Calculated properties

## an isolated pair of neutral P and Tl atoms, lowest electronic state found
scalar-relativistic r2SCAN results
highest occupied orbital eigenvalue ε$_{H}$ at 2 Å: -5.38 eV
highest occupied orbital eigenvalue ε$_{H}$ at 2.2 Å: -5.04 eV
highest occupied orbital eigenvalue ε$_{H}$ at 2.4 Å: -4.72 eV

## two-atom system of uncharged Cu and As in free space, lowest-energy electronic state found
scalar-relativistic r2SCAN results
highest occupied orbital eigenvalue ε$_{H}$ at 0.25 Å: -7.35 eV
highest occupied orbital eigenvalue ε$_{H}$ at 0.3 Å: -6.98 eV
highest occupied orbital eigenvalue ε$_{H}$ at 0.35 Å: -4.36 eV
highest occupied orbital eigenvalue ε$_{H}$ at 0.4 Å: -4.09 eV
highest occupied orbital eigenvalue ε$_{H}$ at 0.45 Å: -3.47 eV
highest occupied orbital eigenvalue ε$_{H}$ at 0.5 Å: -2.99 eV

## two-atom system of uncharged Mg and Ge in free space, lowest-energy electronic state found
scalar-relativistic r2SCAN results
highest occupied orbital eigenvalue ε$_{H}$ at 0.5 Å: -6.13 eV
highest occupied orbital eigenvalue ε$_{H}$ at 0.6 Å: -6.19 eV
highest occupied orbital eigenvalue ε$_{H}$ at 0.7 Å: -6.29 eV
highest occupied orbital eigenvalue ε$_{H}$ at 0.8 Å: -5.67 eV
highest occupied orbital eigenvalue ε$_{H}$ at 0.9 Å: -5.59 eV
highest occupied orbital eigenvalue ε$_{H}$ at 1 Å: -5.36 eV

## two-atom system of uncharged Pd and Hg in free space, lowest-energy electronic state found
scalar-relativistic r2SCAN results
highest occupied orbital eigenvalue ε$_{H}$ at 1.5 Å: -4.26 eV
highest occupied orbital eigenvalue ε$_{H}$ at 1.6 Å: -4.25 eV
highest occupied orbital eigenvalue ε$_{H}$ at 1.8 Å: -4.43 eV
highest occupied orbital eigenvalue ε$_{H}$ at 2 Å: -4.55 eV
highest occupied orbital eigenvalue ε$_{H}$ at 2.2 Å: -4.55 eV
highest occupied orbital eigenvalue ε$_{H}$ at 2.4 Å: -4.49 eV